harmonic transition-state theory on r2SCAN+rVV10//rev-vdW-DF2 gives the decomposition of N2H4* into NH2NH* and H* over Ir(111) with MeCp preadsorbed at 1.9 × 10¹⁴ cm⁻² (lateral cell area: 1.61 nm²) (remark: the same calculation in rev-vdW-DF2 missed its lab check on clean surfaces' barriers; any barrier to entering the layer is left out) a log10 of the probability of reaction per impinging gas molecule at 300 °C, provided the layer does not block it of 0.0.
harmonic transition-state theory on optB88-vdW//rev-vdW-DF2 gives the reaction Ru(cymene)(chd)* → Ru(cyclo[C(C(CH3)2)CHCHC(CH3)CHCH])(chd)* + H* on Ru(0001) precovered with 10.1 H per nm² (1.59 nm² cell, chd: 1,3-cyclohexadiene, cymene: p-cymene) (remark: the same calculation in rev-vdW-DF2 missed its lab check on clean surfaces' barriers; the search may have missed a lower arrangement of the layer; any barrier to entering the layer is left out; may be too fast, as any rise to the separated fragments isn't counted) a log10 of the probability of reaction per impinging gas molecule at 300 °C, provided the layer does not block it of 0.0.
harmonic transition-state theory on RPBE//rev-vdW-DF2 gives the reaction H2* → 2 H* on Si-terminated tetragonal MoSi2(112) precovered with 16.9 F per nm² (1.24 nm² cell) (remark: the barrier may be too high, as the path starts above the reactants' lowest state; the surface itself rearranges; the layer rearranges into a higher form than its reference, and a lower one may exist; may include a further rebuilding of the surface; the saddle is mainly another motion than the bond's breaking) a log10 of the probability of reaction per impinging gas molecule at 300 °C, provided the layer does not block it of -15.0.
harmonic transition-state theory on RPBE//rev-vdW-DF2 gives the reaction N2H4* → NH2NH* + H* on Mo(110) precovered with 10.7 F per nm² (1.12 nm² cell) (remark: the layer has a lower arrangement that the search missed; the layer rearranges into a higher form than its reference, and a lower one may exist; any barrier to entering the layer is left out) a log10 of the probability of reaction per impinging gas molecule at 300 °C, provided the layer does not block it of -4.0.
harmonic transition-state theory on RPBE//rev-vdW-DF2 predicts that the reaction Cu(dmap)2* → Cu(dmap)* + dmap* on Al-terminated θ-CuAl2(001) precovered with 15.9 Al per nm² (1.83 nm² cell, dmap: 1-dimethylamino-2-propoxide) (remark: the surface itself rearranges; may be too fast, as any rise to the separated fragments isn't counted) has a log10 of the reaction probability per incident gas molecule at 300 °C of 0.0.
harmonic transition-state theory on RPBE//rev-vdW-DF2 predicts that *CH3OH → *CH2OH + *H on Rh(111) predosed with chlorine to 6.0 atoms nm⁻² (lateral cell area: 1.01 nm²) (remark: any barrier to entering the layer is left out) has a log10 of the probability of reaction per impinging gas molecule at 300 °C, provided the layer does not block it of -12.6.